| formula | symmetry | system | method | remark | result |
|---|---|---|---|---|---|
| one W atom on free-standing monolayer 1H-MoS2 with one Mo vacancy | - | where it lands | r2SCAN+rVV10 | this method missed its lab check | perpendicular distance from the mid-plane of the sheet 0.00 Å |
| otherwise Cl-terminated Si(001)-(2×1) with rebonded SB steps | - | reaction H* + H* → H2(g) (recombinative desorption) at two neighbouring rebonded atoms at a step's foot (Si-H and Si-H), slab model with a 4.73 nm² lateral cell | HSE06-D3(BJ)//r2SCAN+rVV10 | not checked against measurements | reaction energy to the separated products 2.37 eV; reaction energy ΔE before by-product desorption, products adsorbed 2.28 eV; E_des (product) 0.08 eV |
| Ni2Al3 | P-3m1 | 0.2 at.% excess Ni | RPBE + transition-state theory with r2SCAN vibrations | the same calculation in r2SCAN missed its lab check on diffusion in compounds; leaves out a mechanism that could be faster; a lower path may exist | in-plane (basal) diffusion activation energy Q at 300 °C for net transport of entire formula units (not tracer diffusion) 2.86 eV; log10 D of whole formula units (D in cm²/s, net transport, not tracer) at 100 °C, perpendicular to the c axis -40.9; log10 D of whole formula units (D in cm²/s, net transport, not tracer) at 300 °C, perpendicular to the c axis -27.4; log10 D of whole formula units (D in cm²/s, net transport, not tracer) at 400 °C, perpendicular to the c axis -23.6 |
| gas-phase ion-pair formation e⁻ + MoCl(PMe3) → MoCl⁻ + PMe3⁺ + e⁻ | - | - | B2GP-PLYP-D3(BJ)//ωB97X-D3(BJ) | not checked against measurements; a ground state's spin is unsure | thermochemical threshold Eth(0 K) 8.39 eV |